Computed values

Formula	Space group	Case	Functional	Remark	Result
W4Ag	I4/m	-	HSE06 hybrid DFT	-	lowest optical phonon frequency at Γ (imaginary shown as negative) 121.0 1/cm
Ta3B2	P4/mbm	-	rev-vdW-DF2	-	density of electronic states g(E) within roughly 0.2 eV on either side of the Fermi level 0.264 states/eV per atom
MnFe2Co3	C2/m	-	HISS	-	density of electronic states g(E) within roughly 0.2 eV on either side of the Fermi level 0.253 states/eV per atom; spin polarisation near the Fermi level -31.09 %; highest spin magnetic moment among all atomic sites 3.650 Bohr magnetons
CsLuTe2	P63/mmc	-	MACE-MPA-0 (machine-learned potential)	without LO-TO splitting	maximum zone-center phonon frequency (no LO-TO splitting) 134 1/cm
MgZn5SiO8	Immm	-	TM	-	calculated band gap 1.71 eV
Chevrel-phase Mo3Te4	-	-	MS1	-	formation energy from the elements -0.25 eV per atom
MnFe5Al4	P4/mmm	-	r2SCAN meta-GGA	-	density of electronic states g(E) within roughly 0.2 eV on either side of the Fermi level 0.911 states/eV per atom; spin polarisation near the Fermi level -53.39 %; highest spin magnetic moment among all atomic sites 2.871 Bohr magnetons
C10H16O5	P1	at 2 GPa	RS-DDH	-	calculated band gap 9.16 eV